Computed values

According to PBEsol on HSE06 geometries, As on Si's site in beta-Si3N4 (P63/m) (charge -2, spin 1/2, about C1 symmetry, nucleus: N with 3 Si at 1.72 to 1.75 Å, 3.06 Å from the atom with the most spin) (remark: this charge is never the stable one) has a ¹⁴N isotropic hyperfine coupling constant of 5.15 MHz, a ¹⁴N anisotropic hyperfine constant b (A∥ = a + 2b) of 1.84 MHz, a CQ(¹⁴N) of -2.24 MHz and a site spin magnetisation (Voronoi-cell integration) of 0.049 electrons.
According to LAK on r2SCAN geometries, an O atom (bonded to 2 In, 1 Ga and 1 Zn; 3.45 Å from the defect) at interstitial H (charge +1; as a hydroxyl; nearest metals Ga at 2.4 Å, Zn at 2.8 Å, In at 2.8 Å, In at 3.4 Å and In at 3.5 Å) in amorphous InGaZnO_x (In/Ga/Zn molar ratio 2/3/1) (remark: such values missed their lab check; a learned potential made the glass) has a ¹⁷O quadrupole coupling C_Q (eQV_zz/h) of 3.09 MHz.
According to ωB97M-V//ωB97X-D3(BJ), gaseous CoCl (name: cobalt monochloride) has a Co 4s AO contribution to the excess-electron MO (optimized anion) of 71 %, a Cl 3p AO contribution to the excess-electron MO (optimized anion) of 10 %, a residual weight of the relaxed anion's extra-electron orbital after projecting out the occupied free-atom shells of 15 % and an rms radius of the anion orbital holding the extra electron after geometry relaxation of 2.1 Å.
According to DFT (r2SCAN), near-interface V_N, Si3N4 on the polar faces of Al0.25Ga0.75N (1.4 Å into the amorphous Si3N4 from interface 2, the N face, (000-1), of Al0.25Ga0.75N against Si3N4, total charge +2, reaction: H in the N vacancy → the vacancy + H on a nearby anion) (remark: one path at one site in one model; not checked against measurements) has an activation barrier in the forward direction of 1.10 eV, a reverse energy barrier of 2.46 eV and an EFS − EIS of -1.36 eV.
At the ωB97X-D3(BJ) level, the transition state for the gas-phase protolysis reaction NbF5 + CH3OH → Nb(CH3O)F4 + HF (on the S = 0 spin surface) shows a magnitude of the imaginary vibrational frequency of 462 cm⁻¹ and a total Hirshfeld charge of the reactant 1 fragment of -0.07 e.
According to HSE06 (partly with r2SCAN force constants) + T-matrix and Boltzmann transport, As replacing Zn (AsZn) in Ga1 In1 O4 Zn1 (R3m, rhombohedral) (ordered structure, charge state +1, phonon-carrier scattering neglected, defect concentration 1×10²⁰ cm⁻³, directionally averaged) (remark: the same calculation in r2SCAN missed its lab check on dopants that give free carriers; the real, disordered material conducts heat much less well) has a κL (300 K, defect mass perturbation only) of 25.3 W/mK.
According to DFT (r2SCAN), N bound to a monovacancy in Hf (P6_3/mmc, hexagonal) (N adjacent to 5 Hf) has a shortest N-Hf interatomic distance of 2.16 Å, an offset of the nitrogen atom from the closest occupied hafnium site (perfect-crystal position) of 2.14 Å and a N displacement from the center of the nearest Hf vacancy of 2.3 Å.
According to rev-vdW-DF2//r2SCAN+rVV10, AlMe3/Si(111):F with one F on every top Si atom (undissociated, 0.87 molecules/nm²) (remark: not checked against measurements; an idealized termination; counts from the monomer, though the vapour can be largely dimers) has an adsorption energy, negative when adsorption is favourable of -0.33 eV.
According to hybrid DFT (HSE06), interstitial H next to interstitial N in monoclinic HfO2 (P21/c) (charge -1, spin 1/2, about C1 symmetry, nucleus: O with 3 Hf at 2.03 to 2.06 Å, 4.36 Å from the atom with the most spin) (remark: this charge is never the stable one) has a p contribution to the site's PAW-sphere spin magnetisation of 0.018 electrons.
At the B3LYP-D4/C-PCM with no outer waters level, Ta(O2)3(H2O)2⁻ (aq) (distorted dodecahedral, singlet, ligand bound by 6 O; ligand, in any protonation state: peroxide) shows an O–H bond length for the most positively charged H of 0.972 Å, a zero-point energy (ZPE) of 172.7 kJ mol⁻¹ and a coordination number of Ta of 8.
According to r2SCAN + Landauer transport, the fcc Rh(111) / 3.6 Si atoms per nm² / fcc Rh(111) junction (listed from the bottom up, close-packed rows parallel, the two leads aligned) (remark: this method missed its lab check on sharp joins of pure metals; an idealized interface; it has moments that may be an artifact; a lower structure may exist) has an areal resistance of 0.239 fΩ m², a mean electron reflectance of 34.2 % and a G/A (Landauer) of 1.430 ×10¹⁵ S/m².
At the PBEsol + Landauer transport level, C at the Σ13 (320)[001] symmetric tilt grain boundary in fcc Cu (interstitial, 4.34 solute atoms per nm²) (remark: the same calculation in r2SCAN missed its lab check on pure metals' clean boundaries; may not be converged) shows an increase in resistance-area product over the clean boundary of 0.51 fΩ m², an areal resistance of 0.626 fΩ m², a mean electron reflectance of 42.2 % and a G/A (Landauer) of 0.6745 ×10¹⁵ S/m².